- scission of surface-bound (CH$_{3}$)$_{3}$CNH into surface-bound CH$_{3}$C(CH$_{3}$)NH and CH$_{3}$ on the N/Ti termination of TiN(100): harmonic transition-state theory on rev-vdW-DF2 (remark: this method missed its lab check on barriers) lg(k$_{fwd}$/s⁻¹) at 200 °C -2.8, lg(k$_{fwd}$/s⁻¹) at 300 °C 0.0, lg(k$_{fwd}$/s⁻¹) at 400 °C 2.0, log10 of the reverse rate constant in s⁻¹ at 300 °C, per site at unit coverages 3.5
- HfO$_{2}$ on Si(001) with a SiO$_{2}$ interlayer, interface 3, the second interface of SiO2 with HfO2: HSE06 (remark: one small model of the interface; this method missed its lab check) height of the valence band edge of amorphous SiO$_{2}$ above that of amorphous HfO$_{2}$ -0.64 eV, ΔE$_{C}$ = E$_{C}$(a-HfO$_{2}$) − E$_{C}$(a-SiO$_{2}$) -1.28 eV
- N on O's site in amorphous In2O3, at an O site originally bonded to In at 2.09 Å, In at 2.10 Å, In at 2.17 Å, Fermi level at the conduction band minimum, against ½N2 and ½O2: r2SCAN (remark: a learned potential made the glass; not checked against measurements, and a related check on crystals missed; one site in one model; in a larger cell the conduction band may take its electrons) energy of formation for charge state -1 4.89 eV
- dissociation of adsorbed C$_{2}$H$_{4}$ into 2 adsorbed CH$_{2}$ on the Al/Ni-terminated NiAl(110) surface: RPBE//rev-vdW-DF2 (remark: the reactant is unbound in this method, so this means little) E$_{a}$ from the adsorbed reactant 1.50 eV